r2SCAN meta-GGA predicts that Ta2Si3C4Ge in I-4m2 (-4.5% biaxial strain in the (110) plane, other dimensions held) has a density of states within about 0.2 eV of the Fermi energy of 0.522 states/eV per atom, a strain-induced change in total energy of 72.07 meV/atom and a mean in-plane stress σ_∥ (positive = tensile) of -20.54 GPa.
DFT-LDA predicts that Ta₅V in P4/mmm, tetragonal (+3% [110] uniaxial strain) has a density of states within about 0.2 eV of the Fermi energy of 1.383 states/eV per atom, a strain-induced change in total energy of 8.096 meV/atom and a σ_uniaxial (tensile > 0) of 4.771 GPa.